First-principles data

At the r2SCAN meta-GGA level, NiSi3 (No. 63) (nonmagnetic calculation) shows a calculated electronic band gap of 0.00 eV.